First-principles data

Within PBEsol on HSE06 geometries, Ca on Ga's site next to Li on Ga's site in wurtzite GaN (P63mc) (charge -2, spin 1/2, about Cs symmetry, nucleus: Ga with 4 N at 1.94 to 1.96 Å, 3.35 Å from the atom with the most spin) (remark: the isotropic part lacks core polarization) is found to have a Fermi contact term for ⁶⁹Ga of -8.18 MHz and a b(⁶⁹Ga) (axial hf term, A∥ = a + 2b) of 0.47 MHz.